With HLE17, we obtain for the (100) surface of Au2GeBi2 (P-1) (7.9 Å film) a workfunction of 4.81 eV.

With r²SCAN+D4, we obtain for the (11-20) surface plane of Cu2Ag3 (R-3m) (thickness t = 11.1 Å) a workfunction of 4.20 eV.

With r²SCAN+rVV10, we obtain for the (101) surface plane of Ga4Co5Mg (P4/mmm) (thickness t = 11.2 Å) (remark: doubtful) a workfunction of 4.14 eV.

With HISS, we obtain for the (11-20) surface plane of Al2CuRu3 (P-3m1) (thickness t = 4.2 Å) a workfunction of 4.37 eV.

With hybrid DFT (HSE06), we obtain for the (100) surface of BaPdP (I41md) (8.7 Å film) a workfunction of 2.74 eV.

With DFT (r2SCAN), we obtain for the (110) surface of Ta2Ru3 (I4/mmm) (8.9 Å film) a workfunction of 4.55 eV.

Calculations on the (100) surface of Y3Pd (Pnma) (7.0 Å film) with hybrid DFT (HSE06) yield a workfunction of 2.95 eV.

Calculations on the (010) surface plane of SnLa3Sb2 (Immm) (thickness t = 9.7 Å) with HSE12s yield a workfunction of 4.11 eV.

With mBEEF, we obtain for the (100) surface plane of CuNi2Hf (I4/mmm) (thickness t = 7.5 Å) a workfunction of 4.16 eV.

With DFT (r2SCAN), we obtain for the (10-10) surface plane of Ga2Ni3Mn (P-3m1) (thickness t = 3.5 Å) a workfunction of 4.49 eV.

Calculations on the (11-20) surface plane of TiKS2 (R3m) (thickness t = 5.3 Å) with DFT-PBEsol yield a workfunction of 3.08 eV.

With HISS, we obtain for the (10-10) surface plane of Al3CuAu2Hf3 (P-62m) (thickness t = 11.6 Å) a workfunction of 4.11 eV.